DFT (r2SCAN) run on Ca2SnO2S2 (111) surface (space group C2/m), O-terminated, with S beneath finished: out-of-plane displacement of outer oxygen atoms (positive away from the slab centre) = -0.09 Å
DFT (r2SCAN) run on LaPd2As2 (space group I4/mmm), (103) surface, ending in Pd over As finished: out-of-plane displacement of outer palladium atoms (positive away from the slab centre) = -0.48 Å
DFT (r2SCAN) run on Nb5MoSn2 (001) surface (space group P-4m2), terminated by a half-occupied layer of Mo, with Nb2Sn beneath finished: out-of-plane displacement of outer molybdenum atoms (positive away from the slab centre) = -0.30 Å
DFT (r2SCAN) run on Mg3PtO2(BO3)2 (100) surface (space group C2/m), O-terminated, with Mg, O and B beneath finished: out-of-plane displacement of outer oxygen atoms (positive away from the slab centre) = -0.06 Å
r²SCAN+rVV10 run on MgBeTe2 (102) surface (space group I-42d), Te-terminated, with Mg2Be2Te2 beneath finished: out-of-plane displacement of outer tellurium atoms (positive away from the slab centre) = 0.14 Å
DFT (r2SCAN) run on CaZn(CO3)2 (01-12) surface (space group R-3), terminated by a half-occupied layer of O, with C, O, a half-occupied layer of O and CaZn beneath finished: out-of-plane displacement of outer oxygen atoms (positive away from the slab centre) = -1.70 Å
DFT (r2SCAN) run on MnCoGa2 (space group P4/mmm), (001) surface, ending in half a plane of Mn over Ga finished: out-of-plane displacement of outer manganese atoms (positive away from the slab centre) = -0.17 Å
DFT (r2SCAN) run on Ca3Al2Si2 (space group Immm), (011) surface, ending in half a plane of Ca over Ca and Si finished: out-of-plane displacement of outer calcium atoms (positive away from the slab centre) = -0.23 Å
DFT (r2SCAN) run on V2Te2O9 (010) surface (space group Fdd2), O-terminated, with O and V beneath finished: out-of-plane displacement of outer oxygen atoms (positive away from the slab centre) = 0.57 Å
DFT (r2SCAN) run on Ba2TiNbO6 (110) surface (space group Fm-3m), terminated by a half-occupied layer of O, with Ba2TiNbO2 beneath finished: out-of-plane displacement of outer oxygen atoms (positive away from the slab centre) = -0.12 Å
DFT (r2SCAN) run on La5Ni6In11 (space group Cmmm), (100) surface, ending in In over 2 La finished: out-of-plane displacement of outer indium atoms (positive away from the slab centre) = -0.26 Å
DFT (r2SCAN) run on CuRh(SO4)2 (001) surface (space group C2/m), terminated by a half-occupied layer of Cu, with O beneath finished: out-of-plane displacement of outer copper atoms (positive away from the slab centre) = -0.45 Å
DFT (r2SCAN) run on La5Sn3C (11-22) surface (space group P63/mcm), Sn-terminated, with 2 La beneath finished: out-of-plane displacement of outer tin atoms (positive away from the slab centre) = -0.55 Å
r²SCAN+U run on betaII-Li2MnSiO4 (110) surface, Mn-terminated, with O beneath finished: out-of-plane displacement of outer manganese atoms (positive away from the slab centre) = -0.21 Å
r²SCAN+rVV10 run on GaS2 (10-1) surface (space group P-1), S-terminated, with Ga beneath finished: out-of-plane displacement of outer sulfur atoms (positive away from the slab centre) = -0.06 Å
DFT (r2SCAN) run on BaRuZn2Ga (space group P4/mmm), (001) surface, ending in half a plane of BaGa over RuZn2 finished: out-of-plane displacement of outer barium atoms (positive away from the slab centre) = -0.43 Å, out-of-plane displacement of outer gallium atoms (positive away from the slab centre) = -0.09 Å
DFT (r2SCAN) run on NbAu (001) surface (space group Cmme), Au-terminated, with Nb beneath finished: out-of-plane displacement of outer gold atoms (positive away from the slab centre) = -0.05 Å
DFT (r2SCAN) run on WRh3 (10-11) surface (space group P63/mmc), terminated by 2 Rh, with WRh beneath finished: out-of-plane displacement of outer rhodium atoms (positive away from the slab centre) = -0.11 Å
DFT (r2SCAN) run on BaLa2ZnO5 (space group I4/mcm), (101) surface, ending in half a plane of O over La finished: out-of-plane displacement of outer oxygen atoms (positive away from the slab centre) = -0.30 Å
DFT (r2SCAN) run on LaCoSb2 (space group P4/nmm), (100) surface, ending in LaCoSb2 over LaCoSb2 finished: out-of-plane displacement of outer cobalt atoms (positive away from the slab centre) = -0.26 Å, out-of-plane displacement of outer lanthanum atoms (positive away from the slab centre) = -0.10 Å
DFT (r2SCAN) run on CaIn2 (10-10) surface (space group P63/mmc), terminated by a half-occupied layer of Ca, with In beneath finished: out-of-plane displacement of outer calcium atoms (positive away from the slab centre) = -0.42 Å
r²SCAN+rVV10 run on Cu2SiTe3 (010) surface (space group Cc), CuSiTe2-terminated, with Cu2Te2 beneath finished: out-of-plane displacement of outer copper atoms (positive away from the slab centre) = -0.63 Å, out-of-plane displacement of outer silicon atoms (positive away from the slab centre) = -0.53 Å
DFT (r2SCAN) run on CaGa (110) surface (space group Cmcm), Ca-terminated, with Ga beneath finished: out-of-plane displacement of outer calcium atoms (positive away from the slab centre) = -0.07 Å
DFT (r2SCAN) run on TaB (001) surface (space group Cmcm), TaB-terminated, with TaB beneath finished: out-of-plane displacement of outer tantalum atoms (positive away from the slab centre) = -0.09 Å, out-of-plane displacement of outer boron atoms (positive away from the slab centre) = -0.10 Å